Calculated properties

β′-NbRu (101)/anti-bixbyite Mg3P2 (110) stack
functional: r2SCAN+rVV10
minimum distance across the interface d_min: 2.37 Å
dipole potential step across the interface: 1.04 eV

body-centered tetragonal In (001)/half-Heusler YPtSb (100) stack
functional: r2SCAN+rVV10
minimum distance across the interface d_min: 2.82 Å
dipole potential step across the interface: 0.21 eV

Pnma NiGe(101) on C2/m AlNbO4(110)
functional: r2SCAN+rVV10
minimum distance across the interface d_min: 1.90 Å
dipole potential step across the interface: -0.01 eV

Pnma Ni2Ge(001) on I4/mmm Ca4P2O(110)
functional: r2SCAN+rVV10
minimum distance across the interface d_min: 2.01 Å
dipole potential step across the interface: 3.02 eV

rhombohedral Zr3O (0001)/hexagonal perovskite Ba5Nb4O15 (0001) stack
functional: r2SCAN+rVV10
minimum distance across the interface d_min: 2.23 Å
dipole potential step across the interface: 2.23 eV

α-BiNbO4 (010)/SiO2 (101) (P4_12_12) stack
functional: r2SCAN+rVV10
minimum distance across the interface d_min: 1.60 Å

orthorhombic Co2Si (100)/triclinic CaGe2O5 (10-1) stack
functional: r2SCAN+rVV10
minimum distance across the interface d_min: 1.86 Å
dipole potential step across the interface: -2.18 eV

Fm-3m Th(100) on Fm-3m ScN(100)
functional: r2SCAN+rVV10
minimum distance across the interface d_min: 2.53 Å
dipole potential step across the interface: 0.34 eV

Fd-3m YIr2(100) on P-31m CaSb2O6(10-12)
functional: r2SCAN+rVV10
minimum distance across the interface d_min: 2.21 Å
dipole potential step across the interface: -1.07 eV

AlB2-type YSi2 (11-20)/trigonal La2O3 (01-11) stack
functional: r2SCAN+rVV10
minimum distance across the interface d_min: 2.17 Å
dipole potential step across the interface: 1.13 eV

cubic TmAu (110)/tetragonal SnO (001) stack
functional: r2SCAN+rVV10
minimum distance across the interface d_min: 2.90 Å
dipole potential step across the interface: -0.26 eV

P63/mmc Mg(10-10) on Pnna GeAsSe(001)
functional: r2SCAN+rVV10
minimum distance across the interface d_min: 2.51 Å
dipole potential step across the interface: -1.02 eV